compound & case & theory & remark & result \\
\hline
amorphous Al$_2$O$_3$ surface with an F coverage of 7.2 nm⁻² & ligand transfer F* + HCOOH → HCOO* + HF, which hands HCOO to a top Al atom (originally bonded to 2 O and 2 F), simulation cell with a 1.11 nm² cross-section parallel to the surface & HSE06-D3(BJ)//r2SCAN+rVV10 & not checked against measurements; one patch of a glass that a learned potential made; the ligand ends on another atom; the surface is metastable, as it has a lower form & net reaction energy including product desorption, relative to the separated reactants 0.05 eV \\
reaction Ru(dmbd)(CO)2* → Ru(CO)2* + dmbd* on Al/Ru-terminated RuAl(110) & dmbd: 2,3-dimethylbutadiene & RPBE//rev-vdW-DF2 & this method puts whole depositions too far uphill & energy change of the surface reaction, each species adsorbed on its own -0.03 eV \\
the reaction tmm* → CH2C(CH)CH2* + H* on Al-terminated NiAl(100) & tmm: trimethylenemethane & optB88-vdW//rev-vdW-DF2 & not checked against measurements & energy change of the surface reaction, each species adsorbed on its own -0.20 eV \\
SiH$_3$Cl* → SiH$_3$* + Cl* step on Ni/Si-terminated NiSi(111) carrying 1.9 preadsorbed acetylacetonate (acac) ligands per nm² & 1.54 nm² cell, acac: acetylacetonate & rev-vdW-DF2 & not checked against measurements & energy change of the surface reaction, each species adsorbed on its own -1.09 eV \\
reaction Cu(iPr-amd)* + H* → Cu* + HiPr-amd* on Al/Cu-terminated θ-CuAl2(101) & HiPr-amd: N,N'-diisopropylacetamidine, iPr-amd: N,N'-diisopropylacetamidinate & RPBE//rev-vdW-DF2 & this method puts whole depositions too far uphill & energy change of the surface reaction, each species adsorbed on its own -0.12 eV \\
otherwise H-terminated Si(110) & reaction SnH3* + H* → SnH2* + H2(g) (elimination from an adsorbed fragment; the group's H leaves with the other site's H) at two bonded surface atoms (Ge-SnH3 and Ge-H), calculated in a cell of 1.25 square nanometers & RPBE//r2SCAN+rVV10 & not checked against measurements; the path's product lies well above the lowest & ΔE$_{rxn}$ (to separated products) 1.07 eV; ΔE to the adsorbed products (before desorption) 1.09 eV; gaseous product desorption energy -0.02 eV \\
dissociation of adsorbed Co(CO)$_2$ into adsorbed Co(CO) and CO on the Al/Co-terminated CoAl(110) surface bearing 6.6 Al(CH$_3$) per nm² & 0.91 nm² of surface per periodic cell & rev-vdW-DF2 & this method puts whole depositions too far uphill; the layer rearranges into a higher form than its reference, and a lower one may exist; an adsorbed state may be short-lived & energy change of the surface reaction, each species adsorbed on its own -0.83 eV \\
the reaction SiICH3* → CH3* + SiI* on Si-terminated Mo5Si3(110) & - & r2SCAN+rVV10//rev-vdW-DF2 & not checked against measurements & energy change of the surface reaction, each species adsorbed on its own 0.24 eV \\
N$_2$H$_4$* decomposition to NH$_2$NH* and H* on the (211) face of iridium carrying 1.6 acetylacetonate groups per square nanometer & 1.82 nm² cell, acac: acetylacetonate & RPBE//rev-vdW-DF2 & not checked against measurements; the layer rearranges into a higher form than its reference, and a lower one may exist; the layer has a lower arrangement that the search missed; the search may have missed a lower arrangement of the layer & energy change of the surface reaction, each species adsorbed on its own -0.36 eV \\
Ge(111), with one H on each top Ge atom & etch step (*Ge)Ge(OH)3 + H2O(g) → *GeH + Ge(OH)4(g) (H2O breaking the last Ge-Ge back bond; once the site has reacted with 2 H2O), 1.25 nm² cell & HSE06-D3(BJ)//r2SCAN+rVV10 & not checked against measurements; may include the relief of strain in an etched pit & energy of the separated products relative to the separated reactants 0.09 eV; E(adsorbed products) − E(separated reactants) -0.38 eV; desorption energy of the gas-phase product 0.46 eV \\
the reaction CCHC(O)O* → CCHCO* + O* on Pt(111) & - & RPBE//rev-vdW-DF2 & not checked against measurements & energy change of the surface reaction, each species adsorbed on its own 0.54 eV \\
splitting of adsorbed Ta(CH$_3$O)$_5$(NH$_2$) into adsorbed Ta(CH$_3$O)$_5$(NH) and one hydrogen adatom on the nitrogen-terminated (10-11) plane of epsilon-phase TaN & - & optB88-vdW//rev-vdW-DF2 & this method puts whole depositions too far uphill & energy change of the surface reaction, each species adsorbed on its own -1.76 eV \\
*HCOOH → *COOH + *H on CO*-precovered Ru(10-15), 8.9 CO* nm⁻² & 1.35 nm² of surface per periodic cell & RPBE//rev-vdW-DF2 & not checked against measurements; the layer rearranges into a higher form than its reference, and a lower one may exist; the search may have missed a lower arrangement of the layer & energy change of the surface reaction, each species adsorbed on its own -0.10 eV \\
reaction Hf(N(CH3)2)3Cp(NH)* → Hf(HN(CH3)2)(N(CH3)2)2CpN* on Hf/N-terminated HfN(100) & - & RPBE//rev-vdW-DF2 & this method puts whole depositions too far uphill & energy change of the surface reaction, each species adsorbed on its own 0.46 eV \\
organosilicate glass (SiCOH) with CH3/Si = 1/3 (Si$_{30}$C$_{10}$O$_{55}$H$_{30}$ model) & reaction Si-CH3 + HBr → Si-Br + CH4 of one molecule with one Si-CH3 bond, scissile bond of 1.84 Å chosen to give a low-energy product, attacked Si center bearing 3 O and 1 C, departing C bearing 3 H and 1 Si, angled 111°, 111° and 111° from that bond & r2SCAN+rVV10 & this method missed its lab check on reaction energies; the glass is a bond-switching model & final-state energy relative to the free reactant molecule and pristine glass (by-product in the gas phase, negative if exoergic) -1.01 eV \\
Ti(CH$_3$)$_2$* fragmentation step giving Ti(CH$_3$)* + CH$_3$* on a Ti$_5$Si$_3$(0001) slab with an Si/Ti mixed termination & - & rev-vdW-DF2 & this method puts whole depositions too far uphill; the program warned about an electronic state & energy change of the surface reaction, each species adsorbed on its own -0.58 eV \\
reaction H$_2$* + F* → HF* + H* on Si-terminated HfSi(210) (axes b < c < a) & - & rev-vdW-DF2 & not checked against measurements & energy change of the surface reaction, each species adsorbed on its own 1.28 eV \\
clean (110)-oriented InP surface & reaction Sb (adatom) + P (top layer) → Sb (top layer) + P (adatom) (an adatom's exchange into the top layer), cell cross-section 1.47 nm² parallel to the surface & HSE06-D3(BJ)//r2SCAN+rVV10 & not checked against measurements & reaction energy ΔE 0.60 eV \\
NH$_2$/H-terminated Si(100)-(2×1) (one of each per dimer, all NH$_2$ on the same side of the dimer row) & reaction N-H* + SiH2(NEt2)2 → N-SiH2(NEt2)* + HNEt2 (first ligand exchange), calculated in a cell of 1.18 square nanometers & HSE06-D3(BJ)//r2SCAN+rVV10 & not checked against measurements; the by-product is still bonded & ΔE$_{rxn}$ from separated reactants to products still adsorbed on the surface -0.15 eV; gaseous product desorption energy 0.25 eV \\
Si$_2$N$_2$O (amorphous) & reaction Si-N + CH3OH → Si-OCH3 + H-N of one molecule with one Si-N bond, for a single 1.74 Å bond selected for a low-lying final state, target Si attached to 1 O and 3 N, leaving N 3-fold coordinated by Si at 115° and 121° to the bond & r2SCAN on r2SCAN+rVV10 geometries & the same calculation in r2SCAN+rVV10 missed its lab check on reaction energies; a learned potential made the glass; the attacked bond doesn't fully break & energy change on reaction, starting from the free gas and the gas-free glass (negative when favoured) -0.36 eV \\
reaction AlH(CH$_3$O)* → AlH* + CH$_3$O* on Al-terminated D0₂₃-ZrAl$_3$(110) & - & optB88-vdW//rev-vdW-DF2 & this method puts whole depositions too far uphill & energy change of the surface reaction, each species adsorbed on its own 0.19 eV \\
reaction Ti(HN(CH3)2)(N(CH3)2)Cp(NH)* → Ti(N(CH3)2)Cp(NH)* + HN(CH3)2* on N/Ti-terminated TiN(100) & - & r2SCAN+rVV10//rev-vdW-DF2 & this method puts whole depositions too far uphill & energy change of the surface reaction, each species adsorbed on its own -1.53 eV \\
glassy phosphosilicate network of composition Si$_{32}$P$_4$O$_{74}$ with 0.125 P atoms per Si & reaction P-O + H2S → P-SH + H-O of one molecule with one P-O bond, one representative 1.56 Å P–O bond in a 153° P–O–Si linkage, with 4 O ligands on the attacked P and 1 P and 1 Si on the leaving O & r2SCAN on r2SCAN+rVV10 geometries & the same calculation in r2SCAN+rVV10 missed its lab check on reaction energies; the glass is a bond-switching model & energy change on reaction, starting from the free gas and the gas-free glass (negative when favoured) 1.11 eV \\
otherwise clean InN(11-20) surface & reaction CH3* → CH2* + H* (decomposition of an adsorbed fragment; the group's H moves to a surface N atom that is three or more bonds from its site, and its C atom bonds to a surface In atom that is two bonds from its site) at two bonded surface atoms (In-CH3 and N-H), cell cross-section 1.40 nm² parallel to the surface & HSE06-D3(BJ)//r2SCAN+rVV10 & not checked against measurements; its electronic state is in doubt & reaction energy to the product at the most stable site found -0.34 eV \\